HSE06 ΔSCF on r2SCAN+rVV10 geometries predicts that an In atom (bonded to 3 Cl, and to O of the surface) of intact adsorbed InCl3 on α-cristobalite SiO$_{2}$(101) surface with 2.4 OSi(CH3)3 and 2.4 OH groups per nm² (coverage 0.61 per nm²) (remark: its lab check passed, but had no case like this; one of several forms of this termination; its calibration, in a metal, may not carry over) has a BE(In 3d5/2) relative to E$_{vac}$ of the surface prior to adsorption (single-line experimental calibration) of 451.12 eV.